Si supercell with 1 Pt and 3 H inserted (q = +1, structure 861614) | r2SCAN | energy referenced to the starting point -0.93 eV